First-principles data

gaseous NBr, name: nitrogen monobromide by binary-encounter-Bethe (BEB) theory on G0W0 levels//ωB97X-D3(BJ) (remark: not checked against measurements) => electron-impact ionisation rate coefficient for Maxwellian electrons at kT = 2 eV 1.1e-16 m³/s, electron-impact ionisation rate coefficient for Maxwellian electrons at kT = 3 eV 1e-15 m³/s, electron-impact ionisation rate coefficient for Maxwellian electrons at kT = 5 eV 7.2e-15 m³/s, electron-impact ionisation rate coefficient for Maxwellian electrons at kT = 10 eV 3.9e-14 m³/s
amorphous In-Ga-Zn-O (In:Ga:Zn = 2:3:1), O vacancy (charge +1; the missing O was bonded to 1 In and 2 Ga; nearest metals In at 1.4 Å, Ga at 2.0 Å, Ga at 2.4 Å, In at 3.3 Å and Zn at 3.5 Å) by DFT (r2SCAN) (remark: not checked against measurements; a learned potential made the glass; this form is never the stable one in HSE06) => root-mean-square width of the entire electron spin resonance spectrum arising from indium, gallium and hydrogen hyperfine interactions 138.0 mT, standard deviation of the full EPR spectrum due to In, Ga and H hyperfine splittings excluding the largest-contributing nucleus 53.5 mT, participation ratio (PR) of the spin density as a fraction of a roughly 170-atom cell 0.046
bare InN(0001)-2×2 surface with In adatoms, reaction Si2H6(g) → SiH3* + SiH3* (dissociative adsorption; SiH3 goes to the In adatom and SiH3 to the In rest atom) at an adatom and the nearest rest atom (bare In and bare In), 1.30 nm² simulation cell by HSE06-D3(BJ)//r2SCAN+rVV10 (remark: not checked against measurements; its electronic state is in doubt; the surface has already gained unpaired spins) => binding energy before reaction (negative if bound) -0.82 eV
wz-CdS (P6_3mc) with 1.39% Al substitution on the Cd sublattice, 2.8×10²⁰ cm⁻³, regular array of uncharged dopant atoms, r2SCAN+rVV10-optimized cell of the undoped host, spin-orbit effects omitted by TASK on r2SCAN geometries (remark: the same calculation in HSE06 missed its lab check) => c-axis optical effective mass of the undoped host at the same electron density in the rigid-band approximation 0.306 m_0, optical effective mass perpendicular to the c axis (undoped host, rigid bands, same electron concentration) 0.346 m_0
monoclinic hafnium(IV) oxide, Lu_Hf center, charge 0, spin 1/2, about C1 symmetry, nucleus: O with 3 Hf at 2.04 to 2.16 Å, 2.71 Å from the atom with the most spin by hybrid DFT (HSE06) (remark: a lower, rearranged state exists) => isotropic ¹⁷O hyperfine constant A_iso -11.3 MHz, anisotropic ¹⁷O hyperfine coupling constant b (A∥ = a + 2b) -12.3 MHz, quadrupolar coupling constant χ of oxygen-17 -1.43 MHz, quadrupole asymmetry parameter 0.52, spin density integrated over the atom's Voronoi cell 0.071 electrons, s contribution to the site's PAW-sphere spin magnetisation 0.002 electrons
Mo on the Si site at the (114)[1-10] symmetric tilt grain boundary in C11b WSi2, one impurity atom per 0.82 nm² by DFT-PBEsol (remark: not checked against measurements; the fracture surfaces are metastable) => ΔW_sep per solute atom (Rice-Wang), solute at the most stable site of either fracture surface, negative for embrittlement 0.17 eV
NiSi2 (nickel disilicide) (space group Fm-3m, no. 225), vacancy-assisted aluminum migration, substitutional on the Si site, paired with V_Si by DFT (r2SCAN) (remark: not checked against measurements) => impurity–vacancy binding energy (positive if attractive) -0.07 eV
4H-SiC (space group P63mc), vanadium (V, which isn't a vacancy) on Si's site next to a vacancy of C, 4H polytype, charge +1, spin 1, on the hexagonal site of C and the hexagonal site of Si, about C3v symmetry, nucleus: Si with 4 C at 1.88 to 1.89 Å, 3.28 Å from the atom with the most spin, mean of 3 alike by hybrid DFT (HSE06) => spin density integrated over the atom's Voronoi cell 0.005 electrons, s contribution to the site's PAW-sphere spin magnetisation 0.002 electrons, l = 1 component of the spin population in the atom's PAW sphere 0.003 electrons
bilayer of H-MoSeTe (Se-Mo-Te from the bottom) in AbA BcB stacking, stacking written from the bottom layer up, anion sites capitalized by r2SCAN+rVV10 (remark: not checked against measurements) => energy of the valence band top at the Gamma point measured from the vacuum level above -4.369 eV, VBM weight on layer 1 from the bottom 80 %, VBM weight on layer 2 from the bottom 20 %, energy of the conduction band bottom at K with the top-side vacuum level set to zero -3.578 eV, fraction of the CBM probability density in layer 1 from the bottom 0.00 %, fraction of the CBM probability density in layer 2 from the bottom 100 %
clean SnO2(110) (rutile), reaction Sn* + CH3SH(g) → Sn(SCH3)* + H* (on O) at a top Sn atom (originally bonded to 5 O), in-plane supercell area: 1.29 nm2 by HSE06-D3(BJ)//r2SCAN+rVV10 (remark: not checked against measurements; sensitive to the slab's thickness) => ΔE of ligand uptake -2.42 eV
gaseous BF3(PMe3), name: trifluoro(trimethylphosphine)boron by binary-encounter-Bethe (BEB) theory on G0W0 levels//ωB97X-D3(BJ) (remark: not checked against measurements) => peak position of the electron-impact ionization cross section 88 eV
alpha-germanium, Nb_Ge center, 1 × 10²⁰ cm⁻³ neutral defects, each with 1 unpaired electron and Nb off the site, effectively an interstitial with an adjacent vacancy by r2SCAN + T-matrix and Boltzmann transport (remark: this method missed its lab check; leaves out scattering by the defect's spin or reorientation; rough, as its electronic state depends on the k-points) => mean phonon-defect scattering rate at 0.5 THz (mass perturbation only) 0.00086 ns⁻¹, mean phonon-defect scattering rate at 1 THz (mass perturbation only) 0.016 ns⁻¹, mean phonon-defect scattering rate at 1.5 THz (mass perturbation only) 0.13 ns⁻¹, mean phonon-defect scattering rate at 2 THz (mass perturbation only) 1.2 ns⁻¹, mean phonon-defect scattering rate at 3 THz (mass perturbation only) 2.1 ns⁻¹, mean phonon-defect scattering rate at 4 THz (mass perturbation only) 0.80 ns⁻¹
β-gallium sesquioxide, Mn_Ga center, 1×10²⁰ cm⁻³ neutral defects on octahedrally coordinated Ga sites, 4 unpaired spins each by PBEsol (partly with r2SCAN force constants) + T-matrix and Boltzmann transport (remark: the same calculation in r2SCAN missed its lab check; leaves out scattering by the defect's spin or reorientation; the longest shear waves are probably too slow) => average inverse relaxation time for phonon-defect scattering at 1 THz (force-constant change ΔK only) 0.29 ns⁻¹
the reaction 5 TiI4(g) + 23 SiCl4(g) + 16 H2(g) → Ti5Si3(s) + 20 SiCl3I(g) + 32 HCl(g) by rev-vdW-DF2 (remark: this method missed its lab check, putting depositions too far uphill) => ΔE_elec of reaction 28.23 eV, ΔrG at 200 °C, pi = 1 bar for every gas 21.03 eV, ΔrG at 300 °C, pi = 1 bar for every gas 19.52 eV, ΔrG at 400 °C, pi = 1 bar for every gas 18.02 eV
HfO2 (orthorhombic, Pbcn, non-polar) with 6.25% of the cations replaced by La, 1.56% of the O sites emptied to compensate and 1.56% of the O sites left vacant uncompensated, zero stress, one Hf30La2O62 special quasirandom structure (SQS) by DFT (r2SCAN) (remark: not checked against measurements) => ΔE vs. Pca2_1 37.4 meV per formula unit
gas-phase dissociative ionization e⁻ + Ru(NH2)(hfac)(CO)2 → Ru(NH2)(hfac)(CO)⁺ + CO + 2 e⁻, hfac: hexafluoroacetylacetonato by PBE0-D3(BJ)//ωB97X-D3(BJ) (remark: not checked against measurements) => thermochemical threshold Eth(0 K) 9.64 eV
hydroxylated α-cristobalite SiO2(101) (single silanols, 4.9 OH/nm²), loss peak (mostly the O-H stretch of weakly hydrogen-bonded OH bonded to Si; the higher in wavenumber of 2 such) in the infrared difference spectrum (after less before, reacting groups only, field normal to the surface, 20 cm-1 line width) of the step O-H* + HfBr4 → O-HfBr3* + HBr, slab model with a cell area of 1.6 nm² by r2SCAN+rVV10 (remark: such values missed their lab check in r2SCAN+rVV10; the product may have lower forms) => harmonic frequency 3779 cm⁻¹
the reaction (CH3)3CNH2* → CH3C(CH2)(CH3)NH2* + H* on Ru(0001) precovered with 1.3 PhEt per nm², 1.59 nm² cell, PhEt: ethylbenzene by rev-vdW-DF2 (remark: this method missed its lab check on clean surfaces' barriers; the clean surface's cell may differ in width) => transition-state energy relative to that on the clean surface, both referenced to the gas phase 0.35 eV
gaseous ZrO, name: zirconium monoxide by binary-encounter-Bethe (BEB) theory on G0W0 levels//ωB97X-D3(BJ) (remark: not checked against measurements; a ground state's spin is unsure; spin-contaminated) => electron-impact ionisation rate coefficient for Maxwellian electrons at kT = 2 eV 1.4e-15 m³/s, electron-impact ionisation rate coefficient for Maxwellian electrons at kT = 3 eV 6.3e-15 m³/s, electron-impact ionisation rate coefficient for Maxwellian electrons at kT = 5 eV 2.4e-14 m³/s, electron-impact ionisation rate coefficient for Maxwellian electrons at kT = 10 eV 8.1e-14 m³/s
a 6-atom Ru cluster on bare GaN(10-10), lowest heaped or upright form by r2SCAN+rVV10 (remark: the program warned about an electronic state) => μ_spin(cluster), Hirshfeld 1.1 μB
NiCl2(10-14) carrying one additional NiCl2 formula unit, reaction Ni* + 2 Cl* + C2H6(g) → NiCl(C2H5)(g) + HCl(g) at the added Ni atom (originally bonded to 4 Cl), in-plane supercell area: 1.44 nm2 by rev-vdW-DF2//r2SCAN+rVV10 (remark: r2SCAN+rVV10 missed its lab check on which materials etch; another spin state is close in energy) => overall reaction energy per removed atom 2.12 eV
transition state of the gas-phase protolysis NbH3Cp2 + N2H4 → NbH3(NH2NH)Cp + CpH, singlet reaction channel by ωB97X-D3(BJ) => r(H–C) for the bond being formed 1.31 Å, Mayer bond order of the forming H-C bond 0.58
zinc-blende GaAs (space group F-43m), Ga on As's site next to interstitial H, net spin 1 μB at charge 0 and 0 μB at charge -1 by DFT (r2SCAN) (remark: this method missed its lab check) => transition level ε(−/0) measured from the VBM 0.30 eV, transition level ε(−/0) measured down from the CBM 0.66 eV
the gas-phase reaction Sc(Me-amd)3 → Sc(CH3NC(CH2)NCH3)(Me-amd) + HMe-amd, HMe-amd: N,N'-dimethylacetamidine, Me-amd: N,N'-dimethylacetamidinate by PBE0-D3(BJ) (remark: the same calculation in ωB97M-V missed its lab check on main-group barriers; the saddle lies below the separated products) => entropy change on activation at 298 K and 1 bar, one step -44 J/(mol K)
CuAu-type In0.5Ga0.5As, Br_i center, alloy with ordered site occupancies, in the most stable geometry found along its diffusion pathway by DFT (r2SCAN) (remark: not checked against measurements) => lowest eigenvalue of the elastic dipole tensor in charge state -1, with the Fermi level at the VBM (positive for lattice expansion) -0.1 eV, elastic dipole tensor, middle principal component, q = -1, EF at VBM, positive if the defect expands the lattice 9.0 eV, P1 in the -1 charge state for EF = Ev (elastic dipole principal values ordered P1 ≥ P2 ≥ P3, positive for dilatation of the crystal) 23.3 eV
SiH2Cl2 oxidative addition at Ir(Me-amd)(CO) forming IrH(Me-amd)(SiHCl2)(CO) in the gas phase, Me-amd: N,N'-dimethylacetamidinate by ωB97X-D3(BJ) => Hirshfeld charge on Ir in the product 0.13 e
Hf at the Σ9 (221)[1-10] symmetric tilt grain boundary in bcc Mo, substituting for Mo 3.2 Å from the boundary plane, one solute atom per 0.89 nm² by DFT (r2SCAN) (remark: this method missed its lab check) => energy change on moving the solute from a substitutional site in bulk Mo to the segregation site -0.01 eV
hydroxylated monoclinic ZrO2 (-111) facet with 4.5 μ-OH groups per nm², Zr atom (in C5H5Zr; bonded to 5 C, and to 3 O of the surface) of the adsorbed product of the step O-H* + (O)2Zr(C5H5)(NMe2)* → (O)3Zr(C5H5)* + HNMe2 (earlier: ZrCp(NMe2)3 binds at O-H and loses NMe2 as HNMe2, then the grafted group loses NMe2 as HNMe2 to another O-H), at a coverage of 0.75/nm² by HSE06 ΔSCF on r2SCAN+rVV10 geometries (remark: its lab check passed, but had no case like this; its calibration, in a metal, may not carry over; the product may have lower forms; less sure for a transition metal in a compound) => Zr 3d5/2 binding energy (referenced to the vacuum level of the adsorbate-free surface, calibrated to one measured line) 185.84 eV
wurtzite aluminium nitride, (Y_Al–Be_Al) defect complex, charge 0, spin 1/2, about C1 symmetry, nucleus: Al with 4 N at 1.88 to 1.90 Å, 4.37 Å from the atom with the most spin by DD-PBE0 on HSE06 geometries => ²⁷Al nuclear quadrupole coupling constant (NQCC) -1.48 MHz, spin density integrated over the atom's Voronoi cell 0.014 electrons
orthorhombic Hf0.5Zr0.5O2 slab between the (111) surfaces of two TiN electrodes, Ti atom (bonded to 3 N at 2.04 to 2.13 Å, 1 O at 2.25 Å and 1 Si at 2.57 Å; bonded to the added Si; in the electrode's outer plane that the polarization points towards) at Si on Zr's site (2.1 Å into the orthorhombic Hf0.5Zr0.5O2 from the electrode's outer plane that the polarization points towards) in a stack by PBEsol ΔSCF on r2SCAN geometries (remark: atoms' shifts narrowly missed their lab check; one small model of the interface; includes a wider rearrangement of the stack; atoms move off their sites; the stack's own moments are left out) => ΔBE (Ti 2p, same atom, with defect minus without) -0.33 eV, Ti 2p binding-energy shift excluding final-state screening, vs. the same atom with no defect -0.45 eV, final-state contribution to the Ti 2p core-level shift relative to the same atom without the defect 0.12 eV
hexagonal germanium(IV) oxide, Mg_Ge center, charge +2, spin 2, about C1 symmetry, nucleus: Mg with 5 O at 2.00 to 2.24 Å, part of the defect, 3.42 Å from the atom with the most spin by r2SCAN on HSE06 geometries (remark: a lower, rearranged state exists; the ground state is unsure) => ²⁵Mg nuclear quadrupole coupling constant -12.4 MHz, spin density integrated over the atom's Voronoi cell -0.010 electrons
Si52N56H16 model of Si-rich a-SiN:H with 13% hydrogen content, reaction Si-H + H2 → Si-H + H2 of one molecule with one Si-H bond, at one 1.49 Å bond picked for a low transition state, with the attacked Si bonded to 1 H, 2 N and 1 Si, and the leaving H to 1 Si by PBE0-D3(BJ) on r2SCAN+rVV10 geometries (remark: not checked against measurements; the glass is a bond-switching model) => reactant complex energy with respect to the isolated molecule and the empty glass -0.15 eV